Simulation summary

compound & space group & method & formation energy [eV/atom] \\
\hline
BaAs$_2$Sb & C2/m, #12 & DFT-PBEsol & -0.57 \\
Cs$_2$GeF$_4$Br$_2$ & I4/mmm, #139 & DFT-r2SCAN & -2.45 \\
Ag$_3$BiTe$_4$ & I4/mmm, #139 & DFT-PBEsol & -0.01 \\
Sr$_2$IrAgC & P4/mmm, #123 & MACE-MPA-0 (machine-learned potential) & -0.26 \\